compound & system & theory & remark & min E$_{seg}$ vs. substitutional solute in bulk MoSi$_2$ (E$_{seg}$ < 0: segregation favored) [eV] \\
\hline
substitutional Ru on Mo sites at the (112)[1-10] symmetric tilt grain boundary of C11b-MoSi$_2$ & one solute atom per 0.82 nm² & RPBE & not checked against measurements & -0.31 \\